DFT results

Within HSE06 hybrid DFT, O on N's site next to O on N's site in h-BN (P63/mmc) (at the measured lattice, charge +1, spin 1/2, about Cs symmetry, nucleus: N with 3 B at 1.44 to 1.46 Å, 1.46 Å from the atom with the most spin) is found to have a ¹⁴N A-tensor eigenvalue of smallest magnitude of 7.73 MHz, a nitrogen-14 hyperfine interaction tensor eigenvalue with the middle absolute value of 7.88 MHz, a ¹⁴N hyperfine A-tensor eigenvalue with the largest absolute value of 13.6 MHz and a core-polarization contribution to the ¹⁴N isotropic hyperfine coupling constant of -0.95 MHz.
The band of the antisymmetric N-C stretch of CH3 bonded to N (mixed with the rock of CH3 bonded to N; the lower in wavenumber of 2 such; one mode per cell) at the reacting site after the step O-H* + HfCp(NMe2)3 → O-Hf(NMe2)3* + CpH on α-cristobalite SiO2(101) with 4.9 single silanols per nm² (1.6 nm² cell) was studied in DFT (PBEsol) (remark: such values missed their lab check in r2SCAN+rVV10; the product may have lower forms), where its harmonic wavenumber equals 1116 cm⁻¹.
Within r2SCAN+rVV10, Fe_3 on bare Si(100)-p(2×2) with tilted (buckled) dimers (most stable structure located, not reacted with the substrate) (remark: this method missed its lab check; an atom lies within the surface; may include a change of the surface itself; includes the cost of raising sunken adatoms to the surface; the intact adatom is only metastable; rests on an intact structure that is metastable against reacting with the surface; the flat form isn't level) is found to have a binding energy per atom relative to isolated adatoms (positive = bound) of 0.21 eV.
Within r2SCAN meta-GGA, an O atom (bonded to 1 Ga and 2 Zn at 1.86 to 1.95 Å) in amorphous In-Ga-Zn oxide (In:Ga:Zn = 1:1:4) (defect-free, quenched sample 5) (remark: such values missed their lab check; a learned potential made the glass) is found to have a ¹⁷O QCC (C_Q) of 5.71 MHz and a quadrupolar asymmetry parameter η_Q of 0.86.
Within r2SCAN meta-GGA, tungsten-site iridium (IrW) in tungsten monocarbide (P6̄m2) (remark: not checked against measurements) is found to have an Ir impurity formation energy, referenced to bulk Ir and bulk W of 1.90 eV.
The reaction Al-O + H2 → Al-H + H-O of one molecule with one Al-O bond in a-HfAl₂O₅ (single 1.8 Å bond picked for low TS energy, attacked Al 4-fold coordinated by O, leaving O 3-fold coordinated by Al with its other bonds at 120° and 131° to this one) was studied in r2SCAN+rVV10 (remark: this method missed its lab check on reaction energies; a learned potential made the glass; other bonds change too; the search is unsure in glasses with a metal; includes a lasting rearrangement of the glass), where its Δ_rG at 25 °C and gas partial pressures of 1 bar each equals 1.15 eV, its Δ_rG at 400 °C and gas partial pressures of 1 bar each equals 1.65 eV and its Δ_rG at 900 °C and gas partial pressures of 1 bar each equals 2.33 eV.
C-site F in the core of the 90° C-core Shockley partial in carborundum (F4̄3m) (Burgers vector 1/6⟨112⟩, line along ⟨110⟩, glide plane (111), core structure: glide set, with the double-period reconstruction, one defect per 12.3 Å of line) was studied in r2SCAN meta-GGA (remark: an electronic state is unsure), where its shortest interatomic distance from F in the bulk crystal (charge state +2) equals 1.79 angstrom, its Löwdin charge of F in the bulk, charge state +2 equals -0.43 e and its Hirshfeld-projected atomic moment of fluorine in the bulk for defect charge +2 equals 0.05 Bohr magnetons.
Within r2SCAN+rVV10, a free-standing (001) film of 6 cation layers cut from polar orthorhombic (Pca21) ZrO2 (polar axis c, 1×2 cell, with 2 × (OH⁻ added on the positive face and H⁺ added on the negative face), doped with 1 La for Zr and 1 F for O per 53 Å² cell, dopants in the middle layers) (remark: not checked against measurements; includes a rearrangement of a face) is found to have an E_sol(La), hexagonal La₂O₃ and HF consumed, monoclinic ZrO₂ and H₂O released of -1.001 eV per La.